According to DFT-r2SCAN, CuCdAlS₃ (Cm) (under biaxial strain of -1% in the (001) plane) has a computed minimum direct band gap of 1.113 eV.

According to DFT-r2SCAN, Sn2Pb3Si3 (Cmm2) has a formation energy per atom of 0.29 eV atom⁻¹.